Calculated properties

Calculations on ScAg2Si2 (I4/mmm) with SevenNet-l3i5 (machine-learned potential) (remark: without LO-TO splitting) yield a highest phonon wavenumber at q = 0 (without LO–TO splitting) of 522 cm⁻¹.

With PET-OMat-S (machine-learned potential), we obtain for InSn (P2_1/m) (remark: doubtful: it relaxed to a cell whose proportions differ from the given one's by over 8%) an average volume per atom of 28.0 Å³ per atom.

Calculations on In2Ga2AsP3 (R3m) (under 2 GPa pressure) with SOGGA (remark: without LO-TO splitting) yield a highest phonon wavenumber at q = 0 (without LO–TO splitting) of 480 cm⁻¹.

With DFT-PBEsol, we obtain for AgAs (P-3m1) an average volume per atom of 21.3 Å³ per atom.

Calculations on InB3N4 (P-43m) (biaxially strained by +2% in the (111) plane) with DFT-r2SCAN yield an average volume per atom of 8.3 Å³ per atom.

Calculations on CsNdS2 (P6_3/mmc) (biaxially strained by +1.5% in the (0001) plane) with DFT-PBEsol yield a largest atomic spin magnetic moment of 2.917 μ_B, a ΔE vs. the undeformed cell of 2.957 meV atom⁻¹ and an average in-plane normal stress (+ tensile, − compressive) of 1.156 GPa.

With DFT-HSE06, we obtain for Mn2RhB2 (Cmmm) a density of states within about 0.2 eV of the Fermi energy of 0.220 states/eV per atom, a spin polarisation of the electronic states near the Fermi level of 36.58 % and a largest atomic spin magnetic moment of 3.782 μ_B.

With PET-OMat-S (machine-learned potential), we obtain for WRu3In2 (P4/mmm) a VRH shear modulus G of 73.16 GPa, an aggregate Young's modulus Y (VRH) of 193.8 GPa, a C11 of 257.8 GPa, a C12 of 171.0 GPa, a C13 of 142.1 GPa and a C33 of 238.9 GPa.

With PET-MAD-S 1.6 (machine-learned potential), we obtain for Al5P3BiSb (R3m) (+5.4% [1-100]/[0001] shear strain) a ΔE vs. the undeformed cell of 6.514 meV atom⁻¹ and a shear stress τ of 1.607 GPa.

Calculations on Sc2Hf2O7 (C2/m) with DFT-PBEsol yield a lowest zone-center optical phonon frequency (negative if imaginary) of 32.77 cm⁻¹, a mean high-frequency relative permittivity of 4.018 and a long-wavelength refractive index n∞ averaged over polarisation directions of 2.005.

Calculations on ScPt7 (Fm-3m) with MACE-MPA-0 (machine-learned potential) yield a VRH shear modulus G of 63.08 GPa, an aggregate Young's modulus Y (VRH) of 172.4 GPa, a C11 of 270.4 GPa, a C12 of 187.5 GPa, a C44 of 83.64 GPa and a polycrystalline Poisson's ratio ν (Hill average) of 0.366.

Calculations on InMnGaF6 (P312) (biaxially strained by -3% in the (0001) plane) with DFT-HSE06 yield a net magnetic moment μ of 0.56 μB/atom.

With DFT-PBEsol, we obtain for Na2SbO3F (I4mm) a ΔEf of -1.80 eV/atom.

Experimentally, unstrained TeO2 (P41212) has a static permittivity of 23.4 (single crystal, 298 K). With DFT-PBEsol, we obtain for gamma-tellurium dioxide (P2_12_12_1) (+3% [010]/[001] shear strain) a static εr of 17.6.

Calculations on Ba2RuAlO6 (Fm-3m) (+4.5% shear strain between [110] and [001]) with rev-vdW-DF2 (remark: not the ground state) yield a calculated band gap Eg of 0.00 eV.

With Stillinger-Weber (force field), we obtain for Cd4HgZnS6 (P3m1) a bulk modulus K of 69 GPa.

Calculations on TiCoGe (P-62m) (+3.6% biaxial strain in the (0001) plane) with DFT-r2SCAN (remark: doubtful: the cells may be in different spin or electronic states, so their differences needn't come from the stated change) yield a net magnetic moment μ of 0.51 μB/atom.

Calculations on InAlN2 (R3m) with DFT-PBEsol yield a lowest zone-center optical phonon frequency (negative if imaginary) of 139.0 cm⁻¹, a κl,avg (300 K) of 80.94 W/m-K, a κph(300 K) perpendicular to the c axis of 90.14 W/m-K, a lattice contribution to the c-axis thermal conductivity at 300 K of 62.55 W/m-K and an average lattice thermal conductivity of the isotopically pure crystal at 300 K of 81.83 W/m-K.

With DFT-PBEsol, we obtain for NaZnSeH (R-3m) (biaxially strained by -0.75% in the (11-20) plane) (remark: without LO-TO splitting) a highest phonon wavenumber at q = 0 (without LO–TO splitting) of 1648 cm⁻¹.

Calculations on BaBePH (P3m1) with MACE-MPA-0 (machine-learned potential) yield a VRH shear modulus G of 34.19 GPa, an aggregate Young's modulus Y (VRH) of 83.28 GPa, a C11 of 108.0 GPa, a C12 of 37.28 GPa, a C13 of 26.75 GPa and a C33 of 63.65 GPa.

Calculations on Co2PbGe2 (P-3m1) with DFT-r2SCAN (remark: without LO-TO splitting) yield a highest phonon wavenumber at q = 0 (without LO–TO splitting) of 317 cm⁻¹.

Calculations on oxygen (Cmcm) with DFT (LDA) (remark: without LO-TO splitting) yield a highest phonon wavenumber at q = 0 (without LO–TO splitting) of 1606 cm⁻¹.

Calculations on V3FeO6 (R3) with DFT-r2SCAN yield an average volume per atom of 10.0 Å³ per atom.

Calculations on Na2PtI6 (R-3) (+1.5% [11-20] uniaxial strain) with HSE06+D3(BJ) yield a calculated band gap Eg of 1.60 eV.

With DFT-PBEsol, we obtain for CrZnSn2O6 (R3) (remark: without LO-TO splitting) a highest phonon wavenumber at q = 0 (without LO–TO splitting) of 512 cm⁻¹.

Calculations on Ga3P2As (P3m1) (biaxially strained by -2.25% in the (0001) plane) with GW (G₀W₀@PBE) yield a calculated band gap Eg of 1.60 eV.

With DFT-PBEsol, we obtain for SrNi2P2 (I4/mmm) (remark: without LO-TO splitting) a highest phonon wavenumber at q = 0 (without LO–TO splitting) of 336 cm⁻¹.

When Cu3SbSe4 (I-42m) is measured, the formation enthalpy is -178.6 kJ/mol (298 K, EMF). With DFT-PBEsol, we obtain for permingeatite (Cu3SbSe4) a ΔEf of -0.15 eV/atom.

With PBEsol+SOC, we obtain for alpha-Sr2VO4 (biaxially strained by +2.4% in the (100) plane) a net magnetic moment μ of 0.12 μB/atom.

With TPSS, we obtain for GaAlAsBi (Pmc21) (remark: doubtful: it includes the strain energy of another functional's geometry) a ΔEf of -0.09 eV/atom.

Calculations on Mg2HfTiO6 (R3) with mBJ (remark: doubtful) yield an average electron effective mass of 7.18 m₀.

With DFT-PBEsol, we obtain for VZrCrRu (P4mm) a C12 of 121.5 GPa, a C13 of 140.9 GPa, a C33 of 331.4 GPa, a C44 of 37.70 GPa, a largest atomic spin magnetic moment of 0.522 μ_B and a polycrystalline Poisson's ratio ν (Hill average) of 0.363.